First-principles data

CuBC4N4 [P-43m], Cr substituting for Cu, 1 in 4 by HSE12s -> calculated widest DOS gap near the Fermi level E$_{F}$ 3.008 eV, calculated energy gap between occupied and unoccupied states 3.008 eV, net spin magnetic moment per cell 5 Bohr magnetons, maximum local spin moment 3.985 Bohr magnetons
KMnSbCl6 [P312], neutral Cu interstitial, 27-atom cell by HSE06 (remark: doubtful) -> calculated widest DOS gap near the Fermi level E$_{F}$ 1.680 eV
lithium hexafluoroplatinate(IV) [P4$_{2}$/mnm, tetragonal] by N12 -> calculated widest DOS gap near the Fermi level E$_{F}$ 2.537 eV, calculated energy gap between occupied and unoccupied states 2.537 eV
Hg$_{3}$ZrSe$_{2}$Cl$_{6}$ [P2$_{1}$/c, monoclinic], gallium substitutional on mercury (site 1 of 2), 16.7% Ga substitution by M06-SX (remark: doubtful: a hybrid seldom loses a moment, so this one has probably kept a false state from its start) -> calculated widest DOS gap near the Fermi level E$_{F}$ 2.719 eV, calculated energy gap between occupied and unoccupied states 0.000 eV, net spin magnetic moment per cell 0.000 Bohr magnetons, maximum local spin moment 0.000 Bohr magnetons
RbK2I3 [No. 71], Ba_K defect, 1 of 10 replaced by HSE06 -> calculated widest DOS gap near the Fermi level E$_{F}$ 4.653 eV, calculated energy gap between occupied and unoccupied states 0.000 eV
In$_{4}$AlAs$_{5}$ [I$\bar{4}$, tetragonal], gallium substitutional on indium, substitution level 1/16 by r2SCAN -> calculated widest DOS gap near the Fermi level E$_{F}$ 0.592 eV, calculated energy gap between occupied and unoccupied states 0.592 eV
Mg$_{2}$ZrO$_{4}$ [I4$_{1}$/amd, tetragonal] by HSE06 -> calculated widest DOS gap near the Fermi level E$_{F}$ 6.216 eV, calculated energy gap between occupied and unoccupied states 6.216 eV
Sr$_{2}$AsI [R$\bar{3}$m, rhombohedral], barium substitutional on strontium, substitution level 1/14 by r²SCANh -> calculated widest DOS gap near the Fermi level E$_{F}$ 2.292 eV, calculated energy gap between occupied and unoccupied states 2.292 eV